[LAK on r2SCAN geometries] low-density a-InGaZnO₄ (ρ = 4.75 g/cm³), Ga atom (bonded to 4 O; 3.25 Å from the defect) at an O vacancy holding one H (charge +1; as H on metal; the missing O was bonded to 2 In and 1 Ga; nearest metals Ga at 1.8 Å, In at 2.3 Å, In at 2.4 Å, Ga at 3.3 Å and Zn at 3.4 Å) (remark: such values missed their lab check; a learned potential made the glass; the sign means little, as η is near 1): quadrupole interaction constant C_Q of the ⁷¹Ga nucleus = -14.2 MHz
[r2SCAN+rVV10] one Pt atom on free-standing monolayer 1T-PtSe2 with one Pt vacancy, deposited from above, final relaxed position (remark: this method missed its lab check): height relative to the layer mid-plane (negative below) = 2.92 Å
[DFT (r2SCAN)] interstitial O near the interface in model 2 of a-SiO₂ on a-InGaZnO₄, 1.1 Å into the amorphous InGaZnO4 from interface 2, bonded to 2 In + 1 Zn at charge +2, bonded to 2 In + 1 Zn at charge -2, Fermi level at the VBM of amorphous InGaZnO4, against O2 molecules (remark: one site in one model; the defect moves or rebonds away from this site; not checked against measurements): formation energy, charge state +1 = 0.02 eV, formation energy, charge state 0 = 0.28 eV
[DFT (PBEsol)] monoclinic HfO₂ (P21/c), lattice-matched to the polar phase's (111) plane under -1% biaxial strain, in its own preferred orientation by energy (remark: not checked against measurements; the monoclinic phase is strongly distorted): shortest lattice parameter of the pseudocubic cell = 5.037 Å, bpc (apc ≤ bpc ≤ cpc) = 5.150 Å, largest pseudocubic lattice parameter = 5.362 Å
[transition-state theory on optB88-vdW//r2SCAN+rVV10] hydroxylated monoclinic ZrO2(-111), with 4.5 bridging OH per nm², H2 adsorbed on a full inhibitor layer of (dimethylamino)trimethylsilane (bound by SiMe3(NMe2) + H* → SiC3H9* + C2H7N; 3.0 per nm²), 1.33 nm² cell, gas at 10 Pa (remark: r2SCAN+rVV10 missed its lab check on layers' densities and losses): log10 of the equilibrium fractional coverage of the molecular (non-dissociated) precursor state at 250 °C, ignoring its reactions = -5.9
[a mean-field microkinetic model on optB88-vdW//rev-vdW-DF2 (worse than guessing on published processes)] thermal ALD of CoSi on Co/Si-terminated CoSi(100) from Co(acac)2, then SiH2Cl2, doses: 10 Pa for 2 s then 100 Pa for 10 s, with 5 s purges, acac: acetylacetonate (remark: this model missed its lab check; growth from the precursor alone may be false; the model has no sink for the precursor's carbon, so any that stays limits growth; some by-products' volatility is assumed; no growth of CoSi, with solid SiO2 favoured; that may be false, as this functional puts deposition too far uphill; not yet steady): net Co gain per ALD cycle at a substrate temperature of 100 °C = 0.00 atoms/nm², net Si gain per ALD cycle at a substrate temperature of 100 °C = 0.00 atoms/nm²
[r2SCAN molecular dynamics] slab of Si₀.₅Ge₀.₅(100)-(2×1) with one Cl at each end of every surface dimer, recoil ejection of Cl from the surface, kick 50° from the outward normal at a random open azimuth to the Cl atom, which has 1 Cl-Ge bond to the surface and is outermost, 1.22 nm² cell at 0 K (remark: not checked against measurements): estimated final outward KE of ejected Cl following a recoil of 5.251 eV = 0.13 eV, estimated final outward KE of ejected Cl following a recoil of 5.54 eV = 0.28 eV, estimated final outward KE of ejected Cl following a recoil of 8.207 eV = 1.55 eV
[ωB97M-V//ωB97X-D3(BJ)] the gas-phase dissociative electron attachment e⁻ + RhI2 → RhI + I⁻ (remark: not checked against measurements; a ground state's spin is unsure): thermochemical onset at 0 K = -1.18 eV
[ωB97M-V//ωB97X-D3(BJ)] gas-phase dissociation ZrF4(OMe2)⁺ (in loosely held pieces) → ZrF3(OMe2)⁺ + F (remark: not checked against measurements): D(0 K) = 2.18 eV
[r2SCAN on a learned potential's geometries] one oxygen atom introduced into the amorphous MoN structure, averaged over the simulated samples (remark: a learned potential made the glass; too high, as those sites weren't relaxed in DFT): median energy of its other sites above the most stable = 3.46 eV
[ωB97M(2)//PBE0-D3(BJ)] gas-phase reaction Ga(vinyl)3 → Ga(vinyl)2 + vinyl (remark: not checked against measurements): bond dissociation enthalpy (BDE) at 298 K = 363.8 kJ/mol
[PBEsol ΔSCF on r2SCAN+rVV10 geometries] amorphous Al₂O₃ surface at a coverage of 7.2 OH per nm², O atom (bonded to C, and to Al of the surface) of intact adsorbed benzaldehyde, adsorption density 0.90 nm⁻² (remark: its lab check passed, but had no case like this; one small patch, and a learned potential made the glass; the surface is metastable, as it has a lower form; less sure, as electrons probably drifted into a level that the hole pulls down): O 1s core-level binding energy (CLBE, from the surface's pre-adsorption vacuum level, aligned to one measured peak) = 537.92 eV, O 1s binding energy shift relative to the substrate peak = 1.88 eV
[LAK on r2SCAN geometries] amorphous In-Zn-O with In:Zn = 1:1, H atom (neighbours In at 1.76 Å (which has 4 O), In at 2.44 Å (5 O); nearest O at 2.39 and 2.53 Å) at an O vacancy holding one H (charge +1; as H on metal; the missing O was bonded to 3 In and 1 Zn; nearest metals In at 2.0 Å, In at 2.3 Å, In at 2.5 Å, Zn at 2.6 Å and Zn at 2.6 Å) (remark: such values missed their lab check, which had only other elements; a learned potential made the glass): ²H C_Q = 0.061 MHz, quadrupolar asymmetry parameter ηQ = 0.06
[LAK on r2SCAN geometries] amorphous In-Ga-Zn oxide (In:Ga:Zn = 2:1:1), O atom (bonded to 1 In and 2 Ga; 3.88 Å from the defect) at interstitial H (charge +1; as a hydroxyl; nearest metals In at 2.6 Å, In at 2.7 Å, In at 2.7 Å, Zn at 2.8 Å and Ga at 3.2 Å) (remark: such values missed their lab check; a learned potential made the glass): electric quadrupole coupling constant C_Q of the O-17 nucleus = 4.81 MHz
[optB88-vdW//rev-vdW-DF2] elementary step CH₂C(O)CHCCHC* + * → CCHCCHCO* + CH₂* on Rh(111) (remark: not checked against measurements): reaction energy for separately adsorbed reactants and products = 0.34 eV
[hybrid DFT (HSE06)] substitutional nitrogen impurity (N_O) in amorphous Ga₂O₃, n-type limit (EF at the CBM), references ½N₂ and ½O₂ (remark: a learned potential made the glass; not checked against measurements, and a related check on crystals missed; a single hole may be bound too weakly): σ(E_f) over sites, q = 0 = 0.21 eV
[RPBE//rev-vdW-DF2] cleavage of chlorine from surface-bound WOCl₄, with WOCl₃ and Cl both staying adsorbed, on tetragonal WSi₂(112) terminated by silicon (remark: the barrier may be too low, as DFT didn't follow the whole path; the saddle is mainly another motion than the bond's breaking): intrinsic activation energy of the surface step, from the adsorbed reactant = 0.36 eV, Ea,app (from the gas-phase reactant) = -0.47 eV
[r2SCAN+rVV10] CF2 adsorbed on Si(100)-(2×1), with one Cl on each dimer atom, coverage 0.85 per nm², intact (remark: at best metastable, as a reacted form is lower in r2SCAN+rVV10): shortest adsorbate-surface C(ads)···Cl(surf) contact (non-bonded) = 3.23 Å, largest Δd(C-F) on adsorption = 0.001 Å
[r2SCAN+rVV10//rev-vdW-DF2] dissociation of adsorbed SiF₃I into adsorbed SiF₃ and I on Si/Ti-terminated C54 TiSi₂(131) (a < b < c setting) (remark: not checked against measurements): reaction energy for separately adsorbed reactants and products = -2.02 eV
[PBE0-D3(BJ)/SMD//B3LYP-D4] the aqueous cleavage of the Si-N bond of Si(OH)3-N(SiH3)2 (a cluster model of silicon nitride) by HF with HCl, 3 further explicit waters, etchant at 1 mol/L, its parts already together, associative path (remark: this method missed its lab check; the change with temperature is unreliable; ωB97M-V's Si-N barriers are far below those from measured etch rates): log10 k (Eyring, per bond, k in s⁻¹, 80 °C, 1 M preassociated etchant) = 2.8
[LAK on r2SCAN geometries] amorphous In2O3, O atom (bonded to 3 In at 2.14 to 2.18 Å), defect-free, quenched sample 1 (remark: such values missed their lab check; a learned potential made the glass): electric quadrupole coupling constant C_Q of the O-17 nucleus = 4.32 MHz
[DFT (r2SCAN)] Zn-doped monoclinic Hf₀.₅Zr₀.₅O₂ (P21/c) with Zn on 9.38% of cation sites and charge-compensating vacancies on 4.69% of O sites, no applied stress, one SQS realization with cell contents Zr₁₅Hf₁₄Zn₃O₆₁: mean static relative permittivity at constant strain = 18.7, smallest eigenvalue of the static εr tensor at zero strain change = 16.2, intermediate principal value of the clamped static dielectric tensor = 19.7, largest principal static εr at constant strain = 20.2
[DFT (PBEsol)] hydrogen-terminated diamond (111) surface with one H on each surface C, band of the antisymmetric deformation of CH3 bonded to Si (6 modes per cell) at the reacting site after the step C-H* + SiMe3(NMe2) → C-SiMe3* + HNMe2, 0.9 nm² surface cell (remark: not checked against measurements; the product may have lower forms; rough, from few k-points): infrared intensity per cell, sum of the two in-plane polarizations = 9.2 km/mol
[ωB97M-V/C-PCM//B3LYP-D4] Ge-O bond cleavage in Ge(OH)₃-OH by HF in aqueous solution, associative attack at 1 molar etchant, with 3 more water molecules included explicitly (remark: this method missed its lab check): relative Gibbs energy of the pre-reactive complex (25 °C, separated reactants as zero) = 21.3 kJ/mol, ΔG(separated reactants → TS1) for Ge-F formation with 2 H transfers at 25 °C = 40.8 kJ/mol, Gibbs free energy at 25 °C of adduct intermediate Int1 referenced to the infinitely separated reactants = 15.6 kJ/mol, second-intermediate free energy referenced to the free reactants (adduct, 25 °C) = 2.0 kJ/mol, G(INT3, adduct) − G(separated reactants) at 25 °C = -4.2 kJ/mol, relative Gibbs energy of TS3 (Ge-O scission, 25 °C, separated reactants = 0) = 10.8 kJ/mol
[r2SCAN + SOC] Sc₃PbC (Pm3̄m), r²SCAN geometry: average carrier speed at the Fermi level = 3.51 ×10⁵ m/s
[CCSD(T)//ωB97X-D3(BJ)] gas-phase ion-pair formation e⁻ + Et2S2 → CH3CH2SS⁻ + C2H5⁺ + e⁻, parent molecule: diethyl disulfide (remark: not checked against measurements): thermochemical onset at 0 K = 8.81 eV
[ωB97M-V/SMD//B3LYP-D4 with 12 explicit outer waters] CN⁻ in aqueous solution, singlet; ligand, in any protonation state: cyanide: average total IAO charge on the outer-sphere water molecules = -0.23 e
[r2SCAN+rVV10] a shorted capacitor of tetragonal (P4mm) BaTiO3 (001) between RuO2-ended SrRuO3(001) electrodes, 17 cation planes thick, ending in BaO, cubic perovskite SrRuO3 strained to fit the film, abrupt single-domain model, with Ca in place of all the outermost cations at its top interface, polarized toward the top interface, planes counted from the interface that the polarization points away from (remark: not checked against measurements): cation–anion polar displacement along the film normal in cation plane 7 = 0.07 Å, cation–anion polar displacement along the film normal in cation plane 8 = 0.09 Å, cation–anion polar displacement along the film normal in cation plane 9 = 0.07 Å, cation–anion polar displacement along the film normal in cation plane 10 = 0.09 Å, cation–anion polar displacement along the film normal in cation plane 11 = 0.07 Å, cation–anion polar displacement along the film normal in cation plane 12 = 0.09 Å
[HSE06 on r2SCAN geometries] non-crystalline In–Ga–Zn oxide with [In]:[Ga]:[Zn] = 1:3:2, Ga atom (bonded to 4 O; 3.32 Å from the defect) at an O vacancy holding one H (charge +1; as H on metal; the missing O was bonded to 2 Ga and 1 Zn; nearest metals Ga at 1.7 Å, Zn at 1.9 Å, Ga at 2.1 Å, Ga at 2.9 Å and In at 3.5 Å) (remark: such values missed their lab check; a learned potential made the glass): quadrupole interaction constant C_Q of the ⁷¹Ga nucleus = 17.7 MHz
[r2SCAN+rVV10] a-SiO₂ with a surface OH coverage of 4.1 per nm², reaction Ru(tmm)(CO)3 → Ru(tmm)(CO)2* + CO (Ru(tmm)(CO)3 = tricarbonyl(trimethylenemethane)ruthenium) at a full inhibitor layer of CF3COOH (bound by CF3COOH + OH* → C2O2F3* + H2O; 3.4 per nm²), surface cell area 1.45 nm² (remark: an unconfirmed saddle; one patch of a glass that a learned potential made; the slab has a lower form): Bader partial charge on the reacting O atom in the transition-state structure = -1.67 e, Bader partial charge on the reacting Ru atom in the transition-state structure = 0.81 e, Bader partial charge on the reacting C atom in the transition-state structure = 1.17 e
[transition-state theory on rev-vdW-DF2//r2SCAN+rVV10] Ru (0001), bare, reaction Hf(OtBu)4 → Hf(OtBu)3* + OtBu* (Hf(OtBu)4 = tetrakis(tert-butoxo)hafnium) at a full inhibitor layer of ethanol (bound by EtOH → C2H5O* + ½ H2; 5.7 per nm²), less one molecule per cell,, at a gas pressure of 10 Pa, in a 1.57 nm² simulation cell (remark: not checked against measurements; from a constrained structure, not a true saddle; the inhibitors move aside, over an unknown barrier; with estimated vibrations): log10 of the first-order rate constant for reaction of the adsorbed species, in s⁻¹, at 250 °C = -22.0
[DFT (r2SCAN)] Ta (Im3̄m), tantalum diffusion via vacancies, self-diffusion: relaxation volume in the lowest-energy state = -7.5 Å³, defect relaxation volume in the saddle-point configuration = -7.2 Å³